Simulation summary

Calculations on Ga₂AlN₂P (Imm2) with HSE06 hybrid DFT yield a calculated width of the largest electronic gap close to EF of 1.030 eV and a calculated HOMO-LUMO gap of 1.030 eV.
Calculations on YGaI₄ (C2/m) with HSE06 hybrid DFT yield a calculated width of the largest electronic gap close to EF of 1.824 eV and a calculated HOMO-LUMO gap of 1.824 eV.
With HSE12s, we obtain for a Cd substitutional on Ga (Cd_{Ga}) (site 4 of 6) in a sheet of Ga₃SeS₂ (1 in 18) a calculated width of the largest electronic gap close to EF of 1.786 eV, a calculated HOMO-LUMO gap of 0.936 eV, a total spin moment ms of the cell of 1 Bohr magnetons and a highest spin magnetic moment among all atomic sites of 0.182 Bohr magnetons.
With DFT-LDA, we obtain for a Cd substitutional on Na (Cd_{Na}) in NaAgF₂ (P6₃/mmc) (1 in 8) a calculated width of the largest electronic gap close to EF of 0.959 eV and a calculated HOMO-LUMO gap of 0.000 eV.
With DFT (PBEsol), we obtain for a neutral Sc vacancy (V_{Sc}) in RbScTe₂ (P6₃/mmc) (32-atom cell) (remark: doubtful) a calculated width of the largest electronic gap close to EF of 0.335 eV.
With PBEsol+D3(BJ), we obtain for S substituting for Se in Bi3SbSeTe5 (R3m) (1 in 4) a calculated width of the largest electronic gap close to EF of 0.438 eV and a calculated HOMO-LUMO gap of 0.438 eV.
With HSE06 hybrid DFT, we obtain for Ti substituting for Bi in YCd2BiO6 (R3) (1 in 4) (remark: doubtful: the run may have ended in a false, metastable or unconverged electronic or spin state) a calculated width of the largest electronic gap close to EF of 2.032 eV and a calculated HOMO-LUMO gap of 0.000 eV.
Calculations on Ge substituting for Si in stannite Cu2HgSiTe4 (I-42m) (1 in 5) with LC-ωPBE yield a calculated width of the largest electronic gap close to EF of 5.500 eV and a calculated HOMO-LUMO gap of 5.500 eV.